α-cristobalite SiO2(101) with a single-silanol density of 4.9 nm⁻², reaction B-O-H* + ZnEt2 → B-O-ZnEt* + C2H6 (next cycle's ligand exchange; following O-H* + BCl3 → O-BCl2* + HCl and then O-BCl2* + H2O → O-BCl(OH)* + HCl and then O-BCl(OH)* + H2O → O-B(OH)2* + HCl; the grafted B is bonded to one O of the surface), simulation box cross-sectional area: 1.63 nm2 / HSE06-D3(BJ)//r2SCAN+rVV10 (remark: not checked against measurements) / E(pre-reaction complex) − E(surface) − E(gas-phase reactant) -0.72 eV / reaction energy with reactants and products at infinite separation -1.47 eV / final-state energy with the by-product desorbed, referenced to the isolated reactants (best site found) -1.57 eV / reaction energy from isolated reactants to adsorbed products (before desorption) -1.64 eV / desorption energy E_des of the gaseous product 0.16 eV
(110)-oriented germanium in which every top surface atom carries one F atom, etch step (*Ge)(*GeF)2GeF + H2O(g) → (*Ge)(*GeF)GeF(OH) + *GeHF (H2O breaking the Ge-Ge chain bond), simulation box with 1.36 nm² in-plane area / RPBE//r2SCAN+rVV10 (remark: not checked against measurements) / E_ads = E(surface + reactant) − E(surface) − E(reactant) -0.11 eV / reaction energy from separated reactants to product 1.28 eV
2×2 Si(111) (adatoms plus rest atoms), clean, etch step SF4(g) → F (on 1 Si) + SF3 (on 1 Si) (SF4 breaking its S-F bond), periodic surface cell, 1.54 nm² in area / rev-vdW-DF2//r2SCAN+rVV10 (remark: not checked against measurements) / E_ads of the reactant prior to reaction (more negative = stronger binding) -0.64 eV / reaction energy from the separated reactants to the product -3.68 eV
β-Si3N4(0001) with NH2 at 6.0 × 10¹⁴ cm⁻² and NH at 6.0 × 10¹⁴ cm⁻², reaction N-AlMe(NH2)* + NH3 → N-Al(NH2)2* + CH4 (co-reactant's ligand exchange; following N-H* + AlMe3 → N-AlMe2* + CH4 and then N-AlMe2* + NH3 → N-AlMe(NH2)* + CH4; the grafted Al is bonded to one N and two NH2 of the surface), simulation box cross-sectional area: 1.50 nm2 / HSE06-D3(BJ)//r2SCAN+rVV10 with a ωB97M-V cluster correction (remark: not checked against measurements) / E(pre-reaction complex) − E(surface) − E(gas-phase reactant) -0.43 eV / reaction energy with reactants and products at infinite separation -0.89 eV / reaction energy from isolated reactants to adsorbed products (before desorption) -1.05 eV / desorption energy E_des of the gaseous product 0.16 eV